Simulation summary

With AM05, we obtain for PbZn4Se2Te3 [I-4m2] (remark: doubtful: it includes the strain energy of another functional's geometry) a formation energy per atom of -0.31 eV atom⁻¹.